{"formula": "CH3CHOH adsorbed on Ir(111) already carrying 7.8 CO adsorbates per square nanometre", "case": "slab cell with a surface area of 1.03 nm²", "xc": "rev-vdW-DF2", "remark": "the layer rearranges into a higher form than its reference, and a lower one may exist", "d_min(C–Ir), adsorbate C to surface Ir [Å]": 2.12, "d_min(O–Ir), adsorbate O to surface Ir [Å]": 2.23, "longest C-H bond length in the adsorbate [Å]": 1.10, "intramolecular C–C bond length of the adsorbed species [Å]": 1.51, "C–O bond distance in the adsorbate [Å]": 1.49, "O–H bond distance in the adsorbate [Å]": 0.98}